First-principles data

- V4ZnGeC2 (No. 187), (11-20)-oriented surface, 7.3 Å film: DFT-PBEsol surface energy γ 2.84 J/m²
- BaMnP2Se8 (P-3), (10-10) surface, 15.8 Å film: r²SCAN+rVV10 (remark: doubtful: it includes the strain energy of another functional's geometry) surface energy γ 0.30 J/m²
- potassium uranate (K2UO4) (No. 139), (001)-oriented surface, 6.6 Å film: DFT-PBEsol surface energy γ 0.21 J/m²
- Mg2Pb2S3Se (No. 6), antimony-on-sulfur substitution (site 3 of 3), 1 in 12: TM substitutional energy 3.00 eV
- thortveitite-type scandium pyrogermanate, lead-on-scandium substitution, 1 in 6: optB88-vdW total spin moment per cell 0.999 μ_B, largest single-site spin moment (m_max) 0.235 μ_B
- La3ZnN, (11-20) film, about 11 Å thick (on the ordered crystal's own axes): DFT-PBEsol cell parameter a 7.051 angstrom, lattice constant b 9.962 angstrom, mean nearest-neighbour distance 2.563 angstrom, distance between the outermost atomic planes 9.444 angstrom
- YPt2Ge (No. 194), (11-20)-oriented surface, 10.8 Å film: DFT-r2SCAN work function Φ 4.02 eV
- SrSnS2 (No. 11), (010)-oriented surface, 4.1 Å film: DFT-r2SCAN calculated lowest direct bandgap 2.269 eV
- TaNb2Al (No. 123): optPBE-vdW DOS within ~0.2 eV of EF 0.661 states/eV per atom
- Fe2ZrO5 (No. 63): WC largest single-site spin moment (m_max) 3.861 μ_B
- A15 Mo3Ge (Pm-3n): optB88-vdW DOS within ~0.4 eV of EF 0.505 states/eV per atom
- TaNb2WSe8 (No. 44): GAM (remark: doubtful: the cell's symmetry or starting geometry may have kept it from a lower structure) DOS within ~0.4 eV of EF 0.608 states/eV per atom
- InAl4N5 (No. 82), (100)-oriented surface, 3.5 Å film: DFT-r2SCAN ionization potential (IP) 5.87 eV
- NbW3 (No. 225): WC DOS within ~0.2 eV of EF 0.405 states/eV per atom, average electron speed at the Fermi level 7.933 10⁵ m/s
- TiHf5Zr3 (No. 189): AM05 ΔHf 0.04 eV per atom
- HfCuGe2 (No. 129), (100)-oriented surface, 5.6 Å film: HISS+SOC work function Φ 4.44 eV